Cu$_{2}$GaBS$_{4}$ [I-42m] by derived from AFQMC on cohesion (with the RPA's size correction) → correlation contribution to the cohesive energy 1.87 eV per atom
RhTaMoO$_{7}$ [P2$_{1}$/c] by r2SCAN+rVV10 → density 7.23 g/cm³, energy above competing phases 33 meV/atom, cohesive energy 6.16 eV/atom
TaMn$_{2}$C$_{2}$ [R-3m] by r2SCAN → net moment 0.97 μB per atom
Ti$_{4}$Cr$_{2}$AlC$_{5}$ [P6$_{3}$/mmc], double counting: fixed, bands: r2scan, kelvin: 600 by r2SCAN+DMFT at 600 K with a fixed double counting → magnetic ions' share of the states at the poorer edge of the gap by DMFT, taken as 0 if there is no gap or a wide band sets it 0.00 %
Sc$_{3}$Ge$_{2}$ [P6$_{3}$/mmc] by r2SCAN → net moment 0.00 μB per atom
inverse Heusler Mn2CoSi [F-43m] by r2SCAN → net moment 0.75 μB per atom
CaCu$_{3}$O$_{4}$ [Pm-3n] by r2SCAN → density 5.74 g/cm³, cohesive energy 4.54 eV/atom
Nb$_{6}$Mn$_{6}$ZnGaSi$_{4}$(11-1) slab [C2/m] by r2SCAN → surface energy 2.24 J/m²
GeRuSiO$_{6}$ [P2$_{1}$] by r2SCAN → energy of formation -1.94 eV per atom
PtCd [P4/mmm] by r2SCAN → bulk modulus 159 GPa
niobium(IV) oxide [C2/m] by r2SCANh → energy of formation -2.69 eV per atom [experiment: Nb2O4 (I41/a): formation enthalpy = -387.8 kcal/mol (298 K)]
PdVSe$_{2}$ [C2/m] by r2SCAN → net moment 0.00 μB per atom
Ag$_{2}$SeS$_{4}$ [P1] by r2SCAN → density 3.81 g/cm³, cohesive energy 2.81 eV/atom
LaPd$_{2}$O$_{4}$ [I4$_{1}$/a] by r2SCAN → energy of formation -1.78 eV per atom
MnIn [P4/mmm] by r2SCAN → energy of formation -0.03 eV per atom
CoPd$_{5}$Pb$_{2}$Bi$_{2}$Se$_{4}$ [Cm] by r2SCAN → energy of formation -0.35 eV per atom